First-principles data

crystal, space group, system, method, remark, result
monoclinic SnIn5Ag3, Cm, -, DFT (PBEsol), -, "near-Fermi-level density of states (DOS, window half-width ≈ 0.4 eV) 0.392 states/eV per atom"
tetragonal TiZr2GeO8, I-4, "Al(Ge), 1 out of 4", HSE06 hybrid DFT, -, theoretical maximum bandgap in the neighbourhood of the Fermi energy 4.402 eV; theoretical energy separation between the highest filled and lowest empty states 0.000 eV; net μ_spin per cell 1 Bohr magnetons; maximum local spin moment 0.116 Bohr magnetons
rhombohedral WTa3, R-3m, "Ta(W)^×, tungsten-rich, 32 atoms/cell", r2SCAN meta-GGA, -, formation energy 0.08 eV
Heusler AlCo2Zr, -, "Ge(Al), 1 out of 8", r2SCAN+rVV10, -, substitution energy 0.10 eV
Cu3Sn, P63/mmc, "Re substituting for Sn, 1 in 6", r2SCAN meta-GGA, -, "cell length a 5.435 Å; c lattice constant 4.307 Å; ⟨dNN⟩ (dopant site, 12-fold coordination) 2.629 Å; ΔV/V (per-atom volumes) -1.866 %"
hexagonal InPd3(0001), P63/mmc, 9.1 Å thick film, rVV10, doubtful, "near-Fermi-level density of states (DOS, window half-width ≈ 0.2 eV) 1.056 states/eV per atom"
rhombohedral Sn6SiGe3, R3m, -, r2SCAN meta-GGA, -, volume 29.8 Å³ per atom
rhombohedral Cu2Ag2Co3(11-20), R3m, 3.9 Å thick film, r2SCAN meta-GGA, -, magnetization M 0.82 μB/atom
trigonal NaKRbSb, P-3m1, -, HISS, -, theoretical energy gap 1.10 eV
trigonal Bi2BaO6, P-31m, -, DFT-LDA, -, E_form -1.56 eV per atom
cubic W3Nb, Fm-3m, -, PET-OMAD-S (machine-learned potential), without LO-TO splitting, top zone-centre optical mode 232 cm⁻¹
sodium tin tribromide, -, "Cl(Br) (next to 3 Na and 3 Sn) in a sheet, 1 out of 12", HSE06 hybrid DFT, -, IP 6.86 eV
monoclinic Mn3NaO6, C2/m, -, DFT (PBEsol), -, lowest zone-center optical phonon frequency (negative if imaginary) 106.2 cm⁻¹
K2PdSSe, Cm, -, MACE-MPA-0+D3(BJ) (machine-learned potential), -, Debye temperature from elastic wave velocities 232.7 K
monoclinic Ni3Pt4WMo, Cm, -, rVV10, doubtful: it includes the strain energy of another functional's geometry, "E_mix (ref. W2Pt4Ni3 and Mo2Pt4Ni3, both C2/m) -0.205 meV atom⁻¹"
monoclinic Tl3La5, C2/c, "Tl(i)^×, 32 atoms per supercell", DFT-LDA, -, "near-Fermi-level density of states (DOS, window half-width ≈ 0.4 eV) 1.005 states/eV per atom"
monoclinic CoCaS2O8, C2/m, "Cu(i)^×, 36 atoms per supercell", PBE0-1/3, -, theoretical energy separation between the highest filled and lowest empty states 2.453 eV; net μ_spin per cell 8 Bohr magnetons; maximum local spin moment 2.736 Bohr magnetons
monoclinic InSbNb2O8, C2, -, r2SCAN meta-GGA, -, direction-averaged hole mass mh (harmonic mean) 1.189 m_e
MgAs2O6, P-31m, "(11-20) surface, 4.8 Å film", SCAN+rVV10, -, IP 8.05 eV
Sc8Ag4Zn3Cd, Fmm2, -, DFT (PBEsol), -, "near-Fermi-level density of states (DOS, window half-width ≈ 0.4 eV) 0.955 states/eV per atom; E_mix (ref. Sc2AgZn and Sc2AgCd, both Pmma) 6.136 meV atom⁻¹"
orthorhombic BiInMg2, Pmmn, "Hg(In), 1 out of 8", PET-MAD-S 1.6 (machine-learned potential), -, substitution energy -0.27 eV
In7GaP7As, Pm, "S substituting for P (site 5 of 7), 1 in 14", r2SCAN+SOC, -, theoretical maximum bandgap in the neighbourhood of the Fermi energy 0.826 eV; theoretical energy separation between the highest filled and lowest empty states 0.000 eV
SrPtSb, P-6m2, "(11-20) surface, 11.3 Å film", HSE06 hybrid DFT, -, E_vac − EF 3.89 eV
monoclinic Pb3SSe2, C2/c, -, HSE06 hybrid DFT, -, theoretical maximum bandgap in the neighbourhood of the Fermi energy 0.804 eV; theoretical energy separation between the highest filled and lowest empty states 0.804 eV